{"formula": "C12H10P2Te2", "sg": "P1", "xc": "rVV10", "remark": "doubtful: it relaxed to a cell whose proportions differ from the given one's by over 8%", "conduction-band effective mass [mₑ]": 2.36}
{"formula": "BeAg2GeS4", "sg": "I-42m", "xc": "vdW-DF3-opt2", "conduction-band effective mass [mₑ]": 0.17}
{"formula": "NbOBr3", "sg": "Aem2", "xc": "HSE06+D3", "conduction-band effective mass [mₑ]": 3.39}
{"formula": "Al2Se3", "sg": "Imm2", "xc": "AM05", "conduction-band effective mass [mₑ]": 0.20}
{"formula": "CO2 phase I", "case": "at 0.5 GPa", "xc": "DFT-LDA", "conduction-band effective mass [mₑ]": 1.67}
{"formula": "Rb4ZrTiP4", "sg": "I222", "xc": "r²SCAN", "conduction-band effective mass [mₑ]": 1.58}
{"formula": "InS", "sg": "Pnnm", "case": "+3% shear deformation between [010] and [001]", "xc": "GLLB-SC", "conduction-band effective mass [mₑ]": 0.39, "expt.": "unstrained InS (orthorhombic, Pnnm): electron mass = 0.4 m_e"}
{"formula": "Cd2HfTiO6", "sg": "R3", "case": "under uniaxial strain of +3% in the [0001] direction", "xc": "r²SCAN", "conduction-band effective mass [mₑ]": 0.82}
{"formula": "Al4PAs3", "sg": "Amm2", "xc": "rSCAN", "conduction-band effective mass [mₑ]": 0.31}
{"formula": "LuSeO3F", "sg": "P-1", "case": "-1.5% biaxial (001) strain at constant perpendicular cell length", "xc": "GGA-PBEsol", "conduction-band effective mass [mₑ]": 1.72}
{"formula": "ZnO", "sg": "P3m1", "case": "+3.6% biaxial strain in the (0001) plane, other dimensions held", "xc": "TASK", "conduction-band effective mass [mₑ]": 0.24, "expt.": "unstrained ZnO (hexagonal (C6v), P63mc): electron mass = 0.28 m_e (single crystal)"}
{"formula": "Li2V2Se3S", "sg": "P3m1", "xc": "TASK", "conduction-band effective mass [mₑ]": 0.93}